Computed values

PET-OMat-S (machine-learned potential) run on monoclinic TiNbSiGe(010) (space group Cm), film thickness 3.6 Å finished: surface energy = 1.54 J/m²
PET-OMat-S (machine-learned potential) run on orthorhombic PtSi (space group Pnma), (001) surface, 14.8 Å film finished: surface energy = 1.39 J/m²
PET-OMat-S (machine-learned potential) run on orthorhombic AgCuAu₂Sn₂(100) (space group Immm), film thickness 8.0 Å finished: surface energy = 0.67 J/m²
r2SCAN+D3(BJ) run on trigonal ordered Ge₂.₅Si₀.₅C(112̄0) (space group P3m1), film thickness 3.6 Å (remark: doubtful: it includes the strain energy of another functional's geometry) finished: surface energy = 0.68 J/m²
PET-OMat-S (machine-learned potential) run on Cu(110), film thickness 8.9 Å finished: surface energy = 1.71 J/m² [expt.: Cu (Fm-3m): mean surface energy = 1.65 J/m² (solid-vapor)]
SevenNet-0 (machine-learned potential) run on SnPtS4 (space group Imma), (110) surface, 7.6 Å film finished: surface energy = 0.28 J/m²
PBEsol run on monoclinic PdNi₃(010) (space group P2₁/m), film thickness 3.6 Å finished: surface energy = 2.27 J/m²
PET-OMat-S (machine-learned potential) run on Te2Se (space group C2), (100) surface, 18.0 Å film finished: surface energy = 0.09 J/m²
PBEsol run on rutile (TiO₂), (100) surface plane, film thickness 4.6 Å finished: surface energy = 0.78 J/m² [expt.: TiO2 (rutile, P42/mnm): mean surface energy = 2.2 J/m² (surface enthalpy)]
PET-MAD-S 1.6 (machine-learned potential) run on tetragonal LaPd₂Si₂(100) (space group I4/mmm), film thickness 8.6 Å finished: surface energy = 1.40 J/m²
PET-OMAD-S (machine-learned potential) run on trigonal Cu₂Al₃(0001) (space group P3̄m1), film thickness 5.1 Å finished: surface energy = 1.21 J/m²
rSCAN run on orthorhombic PtGe₂(010) (space group Pnnm), film thickness 12.6 Å (remark: doubtful: it includes the strain energy of another functional's geometry) finished: surface energy = 1.11 J/m²